1. Si0.5Ge0.5(100), with OH on each dimer's Si and H on its Ge, on alternate sides of the row, reaction O-H* + SiH3(NiPr2) → O-SiH3* + HNiPr2 (first ligand exchange), 1.22 nm² cell: HSE06-D3(BJ)//r2SCAN+rVV10 (remark: r2SCAN+rVV10 missed its lab check on barriers; one random arrangement of the alloy) E_a (relative to the adsorbed state) 0.40 eV, E_TS relative to separated reactants -0.37 eV, reverse reaction barrier relative to the adsorbed product state 0.90 eV, overall energy barrier including desorption (largest rise from any state to a later one) 0.40 eV